Computed values

Task: estimate the MN15 result for FeAlF5 [No. 71].
Answer: magnetization M 0.57 Bohr magnetons per atom

Q: What does TPSS give for TiAu2 [No. 139]?
A: The magnetization M is 0.14 Bohr magnetons per atom.